Simulation summary

1. an α-In2Se3-type monolayer of In2Se3, at +2% biaxial strain, in a form with sixfold metals and the middle anion off-centre, on the polar form's lattice: DFT (PBEsol) (remark: not checked against measurements) energy relative to the polar form 51.48 meV per 5-atom cell
2. hydroxylated (101) face of α-cristobalite SiO2 with 4.9 OH nm⁻² present as single silanols, band of the scissor of CH2 bonded to C and Ru (mixed with the C-C stretch of CH2 bonded to C and Ru; antisymmetric deformation of CH3 bonded to C; 2 modes per cell) at the reacting site after the step O-H* + Ru(EtCp)(dmpd) → O-Ru(dmpd)* + EtCpH (dmpd = 2,4-dimethylpentadienyl), 1.6 nm² per periodic cell: DFT (PBEsol) (remark: such values missed their lab check in r2SCAN+rVV10; the product may have lower forms) harmonic wavenumber (intensity-weighted mean) 1457 cm-1